r2SCAN gives BaRhGe3 (No. 107) a B_0 of 85 GPa.
r2SCAN gives YAl2 (P63/mmc) a nearest-neighbour spacing d(Al–Al) of 2.70 Å and a nearest-neighbour Y–Al distance of 3.23 Å.
r2SCAN+U predicts that V2O3F3 (No. 1) has an electron DOS mass m_de of 6.7 m₀, a conduction band effective density of states N_c at 300 K of 4.3e+20 per cm³, a CB1–CB2 separation within the CBM spin channel of 0.19 eV, a density of states effective mass of holes of 20 m₀, an effective density of states for holes at T = 300 K of 2.2e+21 per cm³ and a splitting between the top valence band and the next same-spin band of 0.01 eV.
r2SCAN gives Ba5Rh2Zn5 (No. 12) a nearest-neighbour Rh–Zn distance of 2.50 Å, a nearest-neighbour Ba–Zn distance of 3.30 Å, a nearest-neighbour Ba–Rh distance of 3.32 Å and a nearest-neighbour spacing d(Zn–Zn) of 3.32 Å.
r2SCAN gives CaZrRh (No. 129) a principal EFG component V_zz at the Ca site of -1.31 ×10²¹ V/m², a (V_xx − V_yy)/V_zz at the Ca site of 0.00, a Ca quadrupolar coupling constant C_Q (absolute value) of 1.29 MHz, a maximum calcium nuclear quadrupole resonance (NQR) frequency of 0.276 MHz, a principal EFG component V_zz at the Zr site of 5.46 ×10²¹ V/m² and a (V_xx − V_yy)/V_zz at the Zr site of 0.00.
r2SCAN gives Ba2RhNpS6 (No. 12) a saturation magnetic polarisation J_s of 0.095 T.
r2SCAN gives Mo3CrGa2C2 (No. 156) an orbital-resolved DOS at E_F for Mo 4d (eV⁻¹ per Mo atom) of 0.68, an orbital-resolved DOS at E_F for Cr 3d (eV⁻¹ per Cr atom) of 0.62, an orbital-resolved DOS at E_F for Ga 4s (eV⁻¹ per Ga atom) of 0.024, an orbital-resolved DOS at E_F for Ga 4p (eV⁻¹ per Ga atom) of 0.14 and an orbital-resolved DOS at E_F for C 2p (eV⁻¹ per C atom) of 0.068.
r2SCAN gives AgAs (No. 19) an average volume of silver atoms by Bader partitioning of 18.9 Å3 and an average volume of arsenic atoms by Bader partitioning of 22.1 Å3.
r2SCAN+rVV10 predicts that Tl4PaS4 (No. 12) has an energy above the ground-state hull of 0.0 meV atom⁻¹, an atomisation energy per atom of 4.15 eV/atom, a density of 7.73 g/cm3 and a formation enthalpy with spin-orbit coupling of -0.912 eV/atom.
r2SCAN predicts that Ni6Ge2B (P-62m) has a principal EFG component V_zz at the Ge site of 8.72 ×10²¹ V/m², a (V_xx − V_yy)/V_zz at the Ge site of 0.00, a Ge quadrupolar coupling constant C_Q (absolute value) of 41.3 MHz, a maximum germanium nuclear quadrupole resonance (NQR) frequency of 6.88 MHz, a principal EFG component V_zz at the B site of -0.29 ×10²¹ V/m² and a (V_xx − V_yy)/V_zz at the B site of 0.00.
r2SCAN gives Ca2Pt5Cu2In (P4/mbm) an imaginary part of the dielectric constant due to interband transitions at 3 eV of 12 and an imaginary part of the dielectric constant due to interband transitions at 5 eV of 5.8.
r2SCAN+U gives CrSnF4 (No. 109) a theoretical electronic band gap of 1.58 eV.